DFT results

Co2CaO6 (space group P-31m), +2.25% uniaxial strain along [11-20] by r²SCAN+rVV10 => spin polarisation of the electronic states near the Fermi level -100 %, largest atomic spin magnetic moment 1.099 μ_B
HfNi5 (space group F-43m) by DFT-r2SCAN => spin polarisation of the electronic states near the Fermi level -52.34 %, largest atomic spin magnetic moment 0.614 μ_B
corundum-type V2O3, +2.4% uniaxial strain along [0001] by DFT-PBEsol (remark: doubtful: two programs disagree under PBEsol) => spin polarisation of the electronic states near the Fermi level -12.34 %
Ti3Ta2N5 (space group P-6m2), on the lattice of Ta2W3N5 by DFT-r2SCAN => spin polarisation of the electronic states near the Fermi level -72.22 %, largest atomic spin magnetic moment 0.602 μ_B
Mn2CoSn (space group F-43m) by optB88-vdW (remark: doubtful: the run may have ended in a false, metastable or unconverged electronic or spin state) => spin polarisation of the electronic states near the Fermi level -60.11 %, largest atomic spin magnetic moment 3.296 μ_B
CrAu2O2 (space group P-3m1), +1% biaxial strain in the (0001) plane, other dimensions held by r²SCAN+rVV10 => spin polarisation of the electronic states near the Fermi level 85.38 %, largest atomic spin magnetic moment 2.422 μ_B, strain energy 3.007 meV/atom, mean biaxial stress (tension positive) 3.667 GPa
NiBaO3 (space group Pm-3m) by DFT-PBEsol (remark: doubtful) => spin polarisation of the electronic states near the Fermi level -41.65 %